Calculations on a pair of substitutional manganese atoms on the Cu sublattice of copper dialuminide (CuAl2) in I4/mcm, No. 140 (θ-phase, 96 lattice sites per supercell, pair distance 2.33 Å on sites nominally 2.40 Å apart, sharing 4 host neighbours, AFM-coupled moments) with PBEsol on rescaled r2SCAN geometries (remark: not checked against measurements; the functionals find different magnetic states) yield an Eb (positive if bound) of 0.371 eV.
Calculations on the gas-phase ligand exchange SiH(N(CH3)2)3 + BH3 → SiH2(N(CH3)2)2 + BH2N(CH3)2 with r2SCAN-D4//ωB97X-D3(BJ) (remark: not checked against measurements) yield a H(products) − H(reactants) at 298 K of -100.2 kJ mol⁻¹.